With r2SCAN on HSE06 geometries, we obtain for Al on Hf's site next to Al on Hf's site in monoclinic HfO2 [P21/c] (charge -1, spin 1/2, about C1 symmetry, nucleus: Hf with 7 O at 2.09 to 2.24 Å, 3.38 Å from the atom with the most spin) (remark: this charge is never the stable one; the isotropic part lacks core polarization) a ¹⁷⁷Hf isotropic hyperfine parameter a_iso of -5.37 MHz and an axial part (A∥ − A_iso)/2 of the ¹⁷⁷Hf hyperfine tensor of -0.23 MHz.
With PBEsol on HSE06 geometries, we obtain for a Ta–Al defect pair (TaHf–AlZr) in ordered Hf₀.₅Zr₀.₅O₂ [Pc, No. 7] (polar orthorhombic phase, Hf and Zr in alternate (001) planes, charge +1, spin 1/2, about C1 symmetry, nucleus: Hf with 7 O at 2.01 to 2.32 Å, 2.32 Å from the atom with the most spin) (remark: hardly checked against measurements for such a metal; a lower, rearranged state exists; the isotropic part lacks core polarization) a ¹⁷⁷Hf isotropic hyperfine parameter a_iso of -8.94 MHz and an axial part (A∥ − A_iso)/2 of the ¹⁷⁷Hf hyperfine tensor of -0.16 MHz.